Compound, Symmetry, Case, Method, Result
BiNiLa₂, Pnma, -, r²SCAN+rVV10, N(EF) 0.21 per eV per atom
La3Al4Si6, P-3m1, -, r2SCAN, stiffness coefficient c11 131 GPa; stiffness coefficient c12 53.7 GPa; stiffness coefficient c13 49.9 GPa; stiffness coefficient c33 136 GPa; stiffness coefficient c44 52.3 GPa; stiffness coefficient c14 14.1 GPa
In₂SrSe₂S₂, Cccm, -, r²SCAN+rVV10, shear modulus 21.3 GPa; Young's modulus E 53.6 GPa; Poisson's ratio σ 0.26; density ρ 4.69 g/cc; B 35.3 GPa; universal anisotropy factor AU 0.49
C13H10N2O3, P-1, -, r²SCAN+rVV10 shifted to the HSE06 gap, 589 nm refractive index along an indicatrix axis inclined at 45° to b 1.63; n(589 nm) at 47° from the a axis 1.96; 589 nm refractive index for polarization 44° off the c-axis 2.32
SnZr₆N, R-3, -, r2SCAN, "colour parameter L* 77; a* value 0.00; CIELAB yellow-blue coordinate b* 2; CIE 1976 a,b chroma 2"
CoHf₂As, P2₁/m, -, r2SCAN, N(EF) 0.51 per eV per atom
CsSbSe₂, P2₁/c, -, r²SCAN+rVV10, shortest Sb–Se distance 2.55 Å; shortest Cs–Se distance 3.64 Å
SnSr₂BaN, P4/mmm, 119Sn Mössbauer spectrum, r²SCAN+rVV10, chemical isomer shift of tin relative to SnO₂ or CaSnO₃ 1.92 mm/s; quadrupole splitting (QS) at the Sn site 0.23 mm/s; Vzz(Sn) -2.76 ×10²¹ V/m²; EFG asymmetry (Sn) 0.00
TeBr₄, C2/c, -, r²SCAN + SOC, spin splitting ΔEVB 0.00 meV; linear spin-splitting coefficient for holes 0.00 eV Å; spin-orbit-induced spin splitting in the conduction band 0.00 meV; spin-splitting coefficient α for conduction electrons 0.00 eV Å
RhY₂, C2/m, -, r2SCAN, mean Bader effective charge QB of Y 1.19 e; mean Bader effective charge QB of Rh -2.37 e
Ru₂LaNaO₈, P1, -, r2SCAN, ΔHf -1.69 eV atom⁻¹
RbZnIBr2, P21/m, -, r²SCAN+rVV10, mean Bader effective charge QB of Rb 0.86 e; mean Bader effective charge QB of Zn 0.95 e; mean Bader effective charge QB of I -0.57 e; mean Bader effective charge QB of Br -0.62 e